DFT results

At the r2SCAN+D3(BJ) level, ScSb$_{3}$Se$_{4}$Te$_{2}$ (space group Cm, #8) (-2% uniaxial strain parallel to [010]) shows a volume per atom of 28.7 Å3/atom.
At the PET-OMat-S (machine-learned potential) level, CaPd$_{3}$Ge (space group Imma, #74) shows a volume per atom of 18.8 Å3/atom.
According to DFT (PBEsol), ordered AlSe$_{0.5}$S$_{0.5}$ (space group P2/m, #10) has a calculated minimum direct band gap of 1.695 eV.
At the r2SCAN meta-GGA level, BaSrLaNbO$_{6}$ (space group Cm, #8) shows a volume per atom of 15.7 Å3/atom.
According to DFT-LDA, MgPtO$_{3}$ (space group P6$_{3}$22, #182) (remark: doubtful: it includes the strain energy of another functional's geometry) has a heat of formation of -1.56 eV atom⁻¹.
According to r2SCAN+rVV10, PtTaNbTe$_{6}$ (space group Cm, #8) ((001) in-plane biaxial strain of -3%) has a volume per atom of 26.1 Å3/atom.
According to r2SCAN meta-GGA, Ti$_{2}$Ag$_{2}$ZnF$_{14}$ (space group C2/m, #12) (at the lattice parameters of Zr$_{2}$Ag$_{2}$ZnF$_{14}$) has a calculated minimum direct band gap of 0.695 eV.
At the r2SCAN meta-GGA level, CuCr$_{5}$Se$_{8}$ (space group F$\bar{4}$3m, #216) ((001) in-plane biaxial strain of +2.4%) shows a net magnetic moment μ of 1.07 μB per atom.
According to r2SCAN meta-GGA, Ba$_{3}$Mg$_{2}$Cu$_{2}$As$_{4}$ (space group P$\bar{3}$m1, #164) (at the lattice parameters of Ba$_{3}$Mg$_{2}$Cu$_{2}$Sb$_{4}$) has a bulk modulus K of 23 GPa.
At the r2SCAN meta-GGA level, Pd$_{2}$TeSe$_{6}$ (space group P$\bar{3}$1m, #162) shows a heat of formation of -0.17 eV atom⁻¹.
According to HSE06+D3, YLuCl$_{2}$Br$_{4}$ (space group C2, #5) ((001) in-plane biaxial strain of +0.75%) has a largest Y–ligand distance in the first coordination shell of 2.800 Å and an out-of-plane strain ε$_{⊥}$ for the (001) orientation of -0.251 %.
According to vdW-DF-cx, NbMoCr3C2 (space group Cm) (+2% uniaxial strain along [001]) (remark: doubtful: the average over energy may be far from the value at the Fermi level itself, and can even change the other way) has a density of electronic states g(E) within roughly 0.2 eV on either side of the Fermi level of 0.662 states/eV per atom.
At the r2SCAN meta-GGA level, PbTi$_{3}$O$_{7}$ (space group P2$_{1}$/m, #11) (-1.5% uniaxial strain parallel to [010]) shows a unit cell dimension a of 6.645 Å, a b lattice parameter of 3.757 Å, a unit-cell parameter c of 10.85 Å, a calculated density of 5.737 g/cm³, a mean nearest-neighbour distance of 1.907 Å and a min. Ti–1NN distance of 1.771 Å. Experimentally, unstrained PbTi3O7 (monoclinic, P21/m) has a density of 5790 kg/m³.
At the EAM (force field) level, Co$_{2}$Pt$_{2}$Cu$_{3}$ (space group R3m, #160) shows a bulk modulus K of 162 GPa.
According to DFT (PBEsol), Fe$_{5}$Ir (space group Cmmm, #65) (under 2.5 GPa pressure) has a density of electronic states g(E) within roughly 0.2 eV on either side of the Fermi level of 0.942 states/eV per atom, a DOS spin polarization near E$_{F}$ of 20.90 % and a largest local magnetic moment (spin contribution) of 2.460 μB.
According to WC, Al2WO6 (space group P-31m) has a calculated band gap of 2.29 eV.
According to DFT (PBEsol), CuGaSiSe$_{4}$ (space group C2, #5) has a volume per atom of 22.5 Å3/atom.
At the PET-MAD-S 1.6 (machine-learned potential) level, Ga$_{2}$InP$_{2}$As (space group Pmm2, #25) shows a Debye temperature from elastic constants of 336.6 K.
At the r2SCAN-L level, HfPt$_{2}$SSe$_{5}$ (space group P3m1, #156) (remark: doubtful: it includes the strain energy of another functional's geometry) shows a heat of formation of -0.76 eV atom⁻¹.
According to AK13, MnCrF5 (space group C2/c) has a net magnetic moment μ of 1.14 μB per atom.
At the DFT (PBEsol) level, Mg$_{8}$Cu$_{5}$AuGe$_{2}$ (space group C2/m, #12) (under 2 GPa pressure) shows a volume per atom of 15.7 Å3/atom.
At the OFR2 level, MoPd$_{7}$ (space group I4/mmm, #139) ((100) in-plane biaxial strain of -1.5%) shows a density of electronic states g(E) within roughly 0.2 eV on either side of the Fermi level of 0.909 states/eV per atom.
According to HSE12s, Ta2Sn2S7Se (space group P3m1) (at 1 GPa) has a calculated band gap of 0.00 eV.
According to r2SCAN+SOC, cubic CaVO$_{3}$ (space group Pm$\bar{3}$m, #221) (remark: doubtful: the smearing may have much effect on the result) has a net magnetic moment μ of 0.20 μB per atom.
At the DFT (PBEsol) level, ordered CaAuGa$_{1.5}$Al$_{0.5}$ (space group Cm, #8) (under 2 GPa pressure) shows a density of electronic states g(E) within roughly 0.2 eV on either side of the Fermi level of 0.305 states/eV per atom.
According to MGGAC, BaCuCrF6 (space group C2) (remark: doubtful) has an average electron effective mass of 5.26 mₑ.
According to r2SCAN meta-GGA, RbPrO2 (space group R-3m) has a calculated band gap of 0.00 eV.
At the DFT (PBEsol) level, tetragonal strontium hafnate shows a volume per atom of 13.4 Å3/atom.
At the PET-MAD-S 1.6 (machine-learned potential) level, AgCuF6 (space group P312) (+1.2% shear strain between [1-100] and [0001]) shows an energy relative to the unstrained structure of 0.047 meV atom⁻¹ and a stress in shear of 0.212 GPa.
At the PET-OMat-S (machine-learned potential) level, FeAu$_{5}$ (space group Cmmm, #65) (remark: not the ground state) shows a heat of formation of 0.08 eV atom⁻¹.
According to r2SCAN meta-GGA, Al$_{3}$NAs$_{2}$ (space group Imm2, #44) has a volume per atom of 17.8 Å3/atom.
At the GLLB-SC level, BaSiCl$_{6}$ (space group Fm$\bar{3}$m, #225) (remark: doubtful) shows a hole eff. mass (directional harmonic avg.) of 3.738 mₑ.